Simulation summary

When Mg₂Zn₃CdSe₂Te₄ (space group C2, No. 5) is calculated with DFT-r2SCAN, the mean interatomic distance between zinc and its 4 nearest neighbouring atoms is 2.607 Å and the mean interatomic distance between cadmium and its 4 nearest neighbouring atoms is 2.800 Å.